First-principles data

We ran r2SCAN+rVV10 on an O$_{\mathrm{N}}$ center (site 3 of 4) in ZrHf$_{6}$N$_{7}$ (C2/m, No. 12) (substituted fraction x = 1/21) (remark: doubtful: it includes the strain energy of another functional's geometry) and found that its substitution energy is -0.94 eV.
When a Ca$_{\mathrm{Sr}}$ center in Bi$_{2}$Mg$_{2}$Sr (P$\bar{1}$, No. 2) (substituted fraction x = 1/5) is calculated with r2SCAN+SOC (remark: doubtful: it includes the strain energy of another functional's geometry), the substitution energy is 0.47 eV.
We ran r2SCAN meta-GGA on Be substituting for Pd in PdIn (Pm-3m) (1 in 16) (remark: doubtful) and found that its substitution energy is 2.32 eV.
We ran DFT (PBEsol) on a P$_{\mathrm{S}}$ center (site 2 of 3) in GaInS$_{3}$ (P6$_{1}$, No. 169) (substituted fraction x = 1/18) and found that its substitution energy is 2.13 eV.
When Co substituting for Ga in AgCd2GaS4 (Pmn21) (1 in 4) is calculated with r2SCAN meta-GGA, the substitution energy is 1.91 eV.
We ran r2SCAN meta-GGA on Tl substituting for Cd in CdZnSi2As4 (I-4) (1 in 5) and found that its substitution energy is 1.69 eV.
We ran MS0 on an Au$_{\mathrm{Zn}}$ center (site 2 of 2) in Zn$_{3}$AgTi$_{12}$ (P4/mmm, No. 123) (substituted fraction x = 1/6) (remark: doubtful: it includes the strain energy of another functional's geometry) and found that its substitution energy is -0.92 eV.
We ran DFT (PBEsol) on a Te$_{\mathrm{As}}$ center (site 3 of 3) in Al$_{7}$N$_{2}$As$_{5}$ (Cm, No. 8) (substituted fraction x = 1/10) (remark: doubtful: it relaxed to a cell whose proportions differ from the given one's by over 8%) and found that its substitution energy is 0.46 eV.
When a Co$_{\mathrm{Sc}}$ center in Sc$_{2}$C (P$\bar{3}$m1, No. 164) (substituted fraction x = 1/18) is calculated with r2SCAN+rVV10, the substitution energy is 1.97 eV.
We ran DFT (PBEsol) on Te substituting for S (site 2 of 4) in MgZn3S2Se2 (P3m1) (1 in 12) and found that its substitution energy is 0.90 eV.
When a Zr$_{\mathrm{Ta}}$ center in B1 TaC (substituted fraction x = 1/27) is calculated with DFT (PBEsol), the substitution energy is -0.70 eV.
When an Os$_{\mathrm{Ru}}$ center in skutterudite Ru$_{4}$BaSb$_{12}$ (substituted fraction x = 1/8) is calculated with PET-OMat-S (machine-learned potential), the substitution energy is 0.61 eV.
We ran DFT-LDA on a Mg$_{\mathrm{In}}$ center (site 3 of 3) in ordered In$_{0.5}$Al$_{0.5}$P (Pm, No. 6) (substituted fraction x = 1/6) (remark: doubtful: it includes the strain energy of another functional's geometry) and found that its substitution energy is 0.27 eV.
We ran SevenNet-0 (machine-learned potential) on a P$_{\mathrm{As}}$ center in Zr$_{2}$ScAs (Cmcm, No. 63) (substituted fraction x = 1/6) and found that its substitution energy is -0.48 eV.
We ran HSE06 hybrid DFT on an In$_{\mathrm{Ge}}$ center (site 3 of 3) in ZnPt$_{3}$Sr$_{2}$Ge$_{4}$ (C222, No. 21) (substituted fraction x = 1/12) (remark: doubtful: it includes the strain energy of another functional's geometry) and found that its substitution energy is 0.08 eV.
We ran DFT (PBEsol) on a Cr$_{\mathrm{Cu}}$ center in L11 CuPt (R$\bar{3}$m, No. 166) (substituted fraction x = 1/16) and found that its substitution energy is 0.23 eV.
We ran HSE06 hybrid DFT on a Ti$_{\mathrm{Ta}}$ center (site 3 of 3) in WTa$_{3}$O$_{6}$ (R3, No. 146) (substituted fraction x = 1/12) (remark: doubtful: the cell isn't fully relaxed) and found that its substitution energy is -3.02 eV.
When a Fe$_{\mathrm{In}}$ center in In$_{2}$BP$_{3}$ (I$\bar{4}$m2, No. 119) (substituted fraction x = 1/10) is calculated with DFT (PBEsol) (remark: doubtful), the substitution energy is -0.66 eV.
When O substituting for N (site 5 of 5) in In4GaN5 (R3m) (1 in 15) is calculated with r2SCAN+D3(BJ)-ATM, the substitution energy is -2.27 eV.
We ran DFT (PBEsol) on a Zn$_{\mathrm{Au}}$ center (site 4 of 4) in Au$_{5}$Ba$_{2}$As$_{3}$ (C222, No. 21) (substituted fraction x = 1/15) and found that its substitution energy is -0.02 eV.
When a S$_{\mathrm{Te}}$ center (next to 3 Sb) in BiSb$_{3}$Te$_{3}$ (C2/m, No. 12) (substituted fraction x = 1/18) is calculated with r2SCAN+D3(BJ), the substitution energy is -0.05 eV.
We ran DFT (PBEsol) on a C$_{\mathrm{Si}}$ center in stannite-type HgCu$_{2}$SiTe$_{4}$ (substituted fraction x = 1/4) and found that its substitution energy is 3.32 eV.
When a Sn$_{\mathrm{Mg}}$ center in Pt$_{9}$YMg$_{2}$ (P4/mmm, No. 123) (substituted fraction x = 1/4) is calculated with BLYP (remark: doubtful: it includes the strain energy of another functional's geometry), the substitution energy is 1.71 eV.
When a Se$_{\mathrm{Te}}$ center (site 1 of 2) in AgYTe$_{2}$O$_{8}$ (I$\bar{4}$, No. 82) (substituted fraction x = 1/8) is calculated with r2SCAN meta-GGA, the substitution energy is 0.86 eV.